DFT results

[DFT (r2SCAN)] iron thiochromite [#12]: shortest distance between two atoms = 2.214 Å
[hybrid DFT (HSE06)] Pb5 S3 Se2 [#12]: shortest distance between two atoms = 2.976 Å
[hybrid DFT (HSE06)] La4 N2 O3 [#12]: shortest distance between two atoms = 2.333 Å
[DFT (r2SCAN)] Ca2 Cu9 Sr1 [#12]: shortest distance between two atoms = 2.495 Å
[hybrid DFT (HSE06)] Cd1 Mg5 S6 [#12]: shortest distance between two atoms = 2.559 Å
[DFT (r2SCAN)] B2 Ni1 Rh3 [#12]: shortest distance between two atoms = 2.064 Å
[DFT (r2SCAN)] Hf2NiSi2 [C2/m]: shortest distance between two atoms = 2.255 Å
[DFT (r2SCAN)] Ba4PtP [C2/c]: shortest distance between two atoms = 3.102 Å
[hybrid DFT (HSE06)] Ag1 La1 Se3 Sr1 [#11]: shortest distance between two atoms = 2.638 Å
[DFT (r2SCAN)] Au5 Ta1 [#12]: shortest distance between two atoms = 2.824 Å
[hybrid DFT (HSE06)] lead hafnium oxide [#12]: shortest distance between two atoms = 2.042 Å
[DFT (r2SCAN)] Ti3Zr2C2N3 [C2/m]: shortest distance between two atoms = 2.137 Å